Computed values

amorphous In-Ga-Zn oxide (In:Ga:Zn = 2:3:1), O atom (bonded to 1 In and 2 Ga; to 2 In and 2 Ga without the defect; 3.83 Å from the defect) at interstitial H (charge +1; as a hydroxyl; nearest metals Zn at 2.5 Å, Ga at 2.6 Å, In at 2.6 Å, In at 2.7 Å and In at 2.7 Å)
functional: HSE06 on r2SCAN geometries
remark: such values missed their lab check; a learned potential made the glass
¹⁷O quadrupole coupling C_Q (eQV_zz/h): 4.97 MHz

a-InGaZnO (In:Ga:Zn = 3:2:1), O atom (bonded to 1 In and 2 Ga; 2.65 Å from the defect) at an O vacancy holding one H (charge -1; as H on metal; the missing O was bonded to 2 In and 2 Ga; nearest metals Ga at 1.6 Å, Ga at 1.7 Å, In at 2.5 Å, In at 2.9 Å and In at 3.5 Å)
functional: LAK on r2SCAN geometries
remark: such values missed their lab check; a learned potential made the glass; metals trap two of the electrons, and in HSE06 such forms are almost never as stable as charge +1; includes a lasting rearrangement of the glass
¹⁷O quadrupole coupling C_Q (eQV_zz/h): 5.20 MHz

short-circuited Ir(001)/PbZr0.5Ti0.5O3(001)/Ir(001) capacitor with a tetragonal P4mm film, 16 cation planes thick, ending in (Zr,Ti)O2 below and PbO above, ordered alloy, fcc Ir strained to fit the film, abrupt single-domain model, polarized away from the top interface, at the interface that the polarization points away from
functional: r2SCAN+rVV10
remark: not checked against measurements
areal density of O(film)–Ir(electrode) contacts: 6.3 per nm²
shortest distance from a film oxygen atom to an electrode iridium atom: 1.92 Å
avg. contact length, film O to electrode Ir: 1.98 Å
areal density of Pb(film)–Ir(electrode) contacts: 6.3 per nm²
shortest distance from a film lead atom to an electrode iridium atom: 2.70 Å
avg. contact length, film Pb to electrode Ir: 2.70 Å

IrF6(ads) → IrF5(ads) + F(ads) on Ir(211) at a H precoverage of 5.5 nm⁻², 1.09 nm² cell
functional: rev-vdW-DF2
remark: this method missed its lab check on clean surfaces' barriers; it binds differently on the clean surface
change in transition-state energy from the clean surface, with both energies relative to the gas: 1.10 eV

Rh2Si [#62], Co2Si-type structure, axes b < a < c, in tension along [100], other stresses relaxed
functional: DFT-r2SCAN
transverse strain perpendicular to the loading direction and to [010] at 15% tensile strain: -5.2 %
transverse strain perpendicular to the loading direction and to [010] at 17.5% tensile strain: -5.8 %
transverse strain perpendicular to the loading direction and to [010] at 18.8% tensile strain: -6.1 %
transverse strain perpendicular to the loading direction and to [010] at 20% tensile strain: -6.5 %
transverse strain perpendicular to the loading direction and to [010] at 22.5% tensile strain: -7.1 %

O vacancy near the interface of orthorhombic HfO2(100) on amorphous SiO2, 1.8 Å into the orthorhombic HfO2 from interface 2, at a site bonded to 3 Hf
functional: HISS
remark: one site in one model; shallow levels aren't counted
most stable charge state for E_F at the valence band maximum of orthorhombic HfO2: 2 e
equilibrium defect charge state for E_F at the orthorhombic HfO2 CBM: -2 e

interstitial O near SiO2 on Si-strained Si0.75Ge0.25(110), 9.2 Å into the Si0.75Ge0.25 from interface 2, bonded to 2 Si at charge 0, Fermi level at the VBM of Si0.75Ge0.25, against O2 molecules
functional: DFT-r2SCAN
remark: one site in one model; not checked against measurements
E^f (q = 0): -2.84 eV

freestanding (001)-oriented monoclinic ZrO2 (P21/c) thin film with a thickness of 6 cation layers, 2×1 cell, bare, doped with 2 La for Zr and 1 O vacancy per 54 Å² cell, dopants in the outermost cation layer
functional: PBEsol on r2SCAN+rVV10 geometries
remark: not checked against measurements; includes a lasting rearrangement of the host
La doping energy ΔE with uptake of La2O3 (hexagonal) and release of ZrO2 (monoclinic): -0.637 eV per La
change in E_vac(dopant side) − E_vac(far side) due to doping: -1.99 eV

hafnium(IV) oxide (HfO2) [#29], defect pair of Al replacing Hf and Si replacing Hf, charge 0, spin 1/2, about C1 symmetry, nucleus: O with 1 Si at 1.67 Å and 2 Hf at 2.22 to 2.33 Å, 2.67 Å from the atom with the most spin
functional: r2SCAN on HSE06 geometries
remark: a lower, rearranged state exists; the electron may be partly the host's own
N↑ − N↓ in the atom's Voronoi cell: 0.018 electrons

precursor complex in the gas-phase ligand metathesis of Ta(CH3)3Cl2 with AlCl3 giving Ta(CH3)2Cl3 and Al(CH3)Cl2, singlet
functional: PBE0-D3(BJ)//ωB97X-D3(BJ)
remark: not checked against measurements
H_rel (298 K, separated reactants as zero): -71.9 kJ mol⁻¹

ZrCl2* on Al-terminated D0₂₃ (tI16) ZrAl3(110)
functional: rev-vdW-DF2
remark: this method missed its lab check
formation energy w.r.t. Zr(s) + HCl(g) + H2(g): -3.97 eV

alpha-gallium mononitride, defect pair of Cd replacing Ga and a Ga vacancy, net spin 2 μB at charge -2 and 1 μB at charge -3
functional: DD-r2SCAN
remark: the pair isn't bound at some charges
(2−/3−) thermodynamic transition level above the valence band edge: 2.41 eV
(2−/3−) thermodynamic transition level below the conduction band edge: 1.28 eV

Mo(110) with no preadsorbed species, band of the symmetric stretch of H bonded to Mo and Si (mixed with the antisymmetric stretch of H bonded to Mo and Si; one mode per cell) at the reacting site after the step SiH3* → SiH2* + H* (earlier: SiH4 dissociates at its bond to H), 1.1 nm² cell
functional: DFT-PBEsol
remark: not checked against measurements; the product may have lower forms
I_IR per cell (E ⊥ surface): 7.1 km/mol

Ta2O5 glass, one Ne atom
functional: rev-vdW-DF2 on r2SCAN+rVV10 geometries
remark: not checked against measurements; a learned potential made the glass
solution energy E_sol at the lowest-energy site (gas-phase reference, negative = bound, median over 5 simulation cells): 0.00 eV

zircon (ZrSiO4), N replacing O, net spin 0 μB at charge +1 and 1 μB at charge 0
functional: DFT-r2SCAN
remark: one charge is never the lowest (negative U); the same atoms are lower as another defect; the spin is unsure; a lower electronic state was found; one vibration describes it poorly; such values missed their lab check
Huang–Rhys factor in charge state +1, starting from the geometry of charge state 0: 17
effective vibrational energy ħΩ of the charge +1 state along the +1/0 configuration coordinate: 70 meV
Huang–Rhys factor in charge state 0, starting from the geometry of charge state +1: 110
effective vibrational energy ħΩ of the charge 0 state along the +1/0 configuration coordinate: 37 meV

α-germanium, substitutional Cd atom, in its lowest form at each charge
functional: DFT-HSE06
(−/2−) thermodynamic transition level above the valence band edge: 0.26 eV
pressure coefficient of the (-1/-2) charge transition level with respect to the valence band edge: 9 meV/GPa
shift per unit pressure of the (-1/-2) trap depth measured from the conduction band edge, E_C − E_T: 41 meV/GPa
experiment: Ge (Fd-3m): defect level above the valence band = 0.06 eV (for Cd, double acceptor, first ionization)

amorphous InGaZnO4, nearest metal to an H on metal at an O vacancy holding one H (charge -1; with two electrons trapped on metals)
functional: HSE06 on r2SCAN geometries
remark: such values missed their lab check; a learned potential made the glass; some sites may ionize in a larger cell; some sites include a lasting rearrangement of the glass; most sites are probably less stable than at charge +1
arithmetic mean of the unsigned ⁶⁷Zn quadrupole couplings C_Q (eQV_zz/h) at 24 such zinc sites: 20.0 MHz
lowest absolute value of C_Q(⁶⁷Zn) across 24 Zn-occupied sites: 7.9 MHz
highest absolute value of C_Q(⁶⁷Zn) across 24 Zn-occupied sites: 35.6 MHz
⁶⁷Zn C_Q magnitude std. dev. (1σ, 24 Zn sites): 6.5 MHz
⟨abs(C_Q)⟩ of ⁶⁷Zn over 16 sites bonded to 3 O and 1 H: 20.4 MHz
⟨abs(C_Q)⟩ of ⁶⁷Zn over 7 sites bonded to 4 O and 1 H: 18.6 MHz

Rh_i in Si-rich a-SiN:H with 13 at.% H, Fermi level at mid-gap
functional: DFT-r2SCAN
remark: not checked against measurements; the glass is a bond-switching model; no lower charge was tried
energetically favored charge state: -1 e

V interstitial in a-Ta39Al14N47, relaxed from the largest voids, mean over sites
functional: RPBE on r2SCAN geometries
remark: the same calculation in r2SCAN missed its lab check; a learned potential made the glass; single hops understate the barrier to diffusion
lowest single-hop migration barrier: 1.11 eV
transition-state solution energy for the easiest hop, relative to bulk vanadium: 2.20 eV

otherwise clean AlSb(110) surface, reaction C2H5* → C2H5(g) (desorption of a radical) at a surface Al atom, a neighbouring Sb bears nothing, 1.61 nm² cell
functional: r2SCAN+rVV10
C–Al bond length before bond breaking: 1.97 Å

Ag_Ni substitutional defect in amorphous Ni50Zr50, mean over sites
functional: RPBE on r2SCAN geometries
remark: the same calculation in r2SCAN missed its lab check; a learned potential made the glass; only 1 site gave a value; sites were chosen for an easy hop of the host's atom
vacancy-hop activation energy relative to Ni self-diffusion (migration barrier difference minus binding energy): -0.20 eV

cubic scandium sesquioxide [#206], N replacing O, net spin 1 μB at charge +2 and 0 μB at charge +1
functional: r2SCAN + one-dimensional multiphonon theory with HSE06 coupling
remark: such values missed their lab check badly, and real capture can be far faster
direct multiphonon hole capture cross-section at room temperature, charge state +1: 8.3e-19 cm²

α-AlF3(01-12) at its fivefold-coordinated site, ligand transfer F* + Zn(C2H5)2 → C2H5* + ZnF(C2H5), which hands C2H5 to a top Al atom (originally bonded to 5 F), 1.92 nm² cell
functional: r2SCAN+rVV10
transition-state Bader charge of the reacting Al atom: 2.60 e
transition-state Bader charge of the reacting F atom: -0.86 e
transition-state Bader charge of the reacting Zn atom: 1.04 e
transition-state Bader charge of the reacting C atom: -0.62 e

a-InGaZnO (In:Ga:Zn = 2:1:3), In atom (bonded to 6 O; 2.82 Å from the defect) at interstitial H (charge -1; as a hydroxyl; nearest metals Zn at 2.4 Å, Ga at 2.4 Å, In at 2.6 Å, In at 2.8 Å and Zn at 3.0 Å)
functional: LAK on r2SCAN geometries
remark: such values missed their lab check, which had only other elements; a learned potential made the glass; metals trap two of the electrons, and in HSE06 such forms are almost never as stable as charge +1
¹¹⁵In NQCC (C_Q): 156 MHz

(101) face of alpha-cristobalite SiO2 carrying 4.9 hydroxyls per square nanometre as single silanols, O atom (in C4H10GaO3; bonded to H and O; donating an H bond to O) of the adsorbed product of the step O-GaEt2* + O3 → O-GaEt(CH2CH2-OOOH)* (earlier: GaEt3 binds at O-H and loses Et as C2H6), coverage 0.61 per nm²
functional: HSE06 ΔSCF on r2SCAN+rVV10 geometries
remark: not checked against measurements; the product may have lower forms; less sure, as electrons probably drifted into a level that the hole pulls down
O 1s core-level shift with respect to O bound to another O in gaseous O3: -2.93 eV

Ti–N bond breaking by HF(aq) aided by H3O⁺(aq) at an oxidized titanium nitride surface (cluster model: TiF3-NHTi(OH)3), 3 further explicit waters, etchant at 1 mol/L, its parts already together, a path on which the metal first binds the new group
functional: LC-ωPBE-D3(BJ)/SMD//B3LYP-D4
remark: this method missed its lab check; the metal has fewer neighbors than in many solids, so may react far more easily than its film; the metal may hold too few waters; ωB97M-V's barriers on metals are below measured ones; forms with a further bridge, which can be much lower, were left out
largest free energy barrier at 25 °C measured from the reactants or any preceding minimum: 49.7 kJ mol⁻¹
log10 of the pseudo-first-order Eyring rate constant per bond in s⁻¹ at 25 °C and 1 mol/L preassociated etchant: 4.1

cleavage of TaCl5* into TaCl4* + Cl* on a TaSi2(10-12) slab terminated by Si and pre-covered by 6.5 CH3 per nm², 1.53 nm² cell
functional: RPBE//rev-vdW-DF2
remark: the surface itself rearranges; the layer rearranges into a higher form than its reference, and a lower one may exist; getting through the layer probably has a higher barrier; no saddle, and the path may rise further; the reactant is unbound in this method, so this means little
top of the proposed energy profile, referenced to the adsorbed reactant: 2.74 eV

amorphous In-Ga-Zn oxide (In:Ga:Zn = 1:1:4), O atom (of a hydroxyl; neighbours Zn at 1.97 Å (which has 4 O), Zn at 2.08 Å (5 O), Zn at 2.21 Å (5 O); H at 0.976 Å; 0.98 Å from the defect) at interstitial H (charge +1; as a hydroxyl; nearest metals Zn at 2.4 Å, Zn at 2.5 Å, Zn at 2.5 Å, Zn at 2.7 Å and In at 3.2 Å)
functional: r2SCAN ΔSCF
remark: a learned potential made the glass; without the cell's charged background, about 0.2 eV higher per unit of positive charge
O 1s core-level binding energy shift relative to the O average in the defect-free film: 1.69 eV

clean α-MoO3(010) surface, ligand transfer O* + GeF4 → O-GeF3* + F*, which hands F to a top Mo atom (originally bonded to 6 O), 1.29 nm² cell
functional: HSE06-D3(BJ)//r2SCAN+rVV10
remark: not checked against measurements; the slab may be too thin
barrier height measured from the adsorbed state: 0.93 eV
relative energy of the transition state, with the separated reactants as zero: 0.64 eV
reverse reaction barrier: 0.15 eV
overall barrier (largest rise from any state to a later one): 0.93 eV

ordered Mg0.125Zn0.875Se [#216], Hf replacing Zn, an ordered alloy, on the 4b site with 4 Se neighbours at a mean 2.47 Å
functional: DD-RSH-CAM
remark: a lower state may be missing; spin-orbit coupling matters here, and is left out; less sure for a partly filled d or f shell
(2+/+) thermodynamic transition level above the valence band edge: 2.03 eV
(2+/+) thermodynamic transition level below the conduction band edge: 1.17 eV
(+/0) thermodynamic transition level above the valence band edge: 3.08 eV
donor ionization energy (+/0): 0.12 eV

Cl-elimination step cyclo[C(CH2CH3)(SiCl2)CHCHCHCH]* → cyclo[C(CH2CH3)(SiCl)CHCHCHCH]* + Cl* on a CoSi2(110) slab with Co/Si termination
functional: harmonic transition-state theory on rev-vdW-DF2
remark: this method missed its lab check on barriers
log10 of the rate constant of the forward reaction in s⁻¹ at 200 °C: 10.5
log10 of the rate constant of the forward reaction in s⁻¹ at 300 °C: 10.9
log10 of the rate constant of the forward reaction in s⁻¹ at 400 °C: 11.2
log10(k_rev/s⁻¹) at 300 °C, per site at unit coverages: 10.1

orthorhombic Hf0.5Zr0.5O2(100) on amorphous SiO2, Zr atom (bonded to 6 O at 2.03 to 2.29 Å and 1 H at 2.15 Å; bonded to the added H; 1.1 Å into the orthorhombic Hf0.5Zr0.5O2 from the interface) at interstitial H (charge -1; 0.4 Å into the amorphous SiO2 from the interface) in a stack
functional: PBEsol ΔSCF on HSE06 geometries
remark: atoms' shifts narrowly missed their lab check; one small model of the interface; the alloy is an ordered stand-in
change in the same atom's Zr 3d binding energy on introducing the defect: -0.39 eV
initial-state component of the Zr 3d CLS vs. the same atom in the defect-free cell: -0.34 eV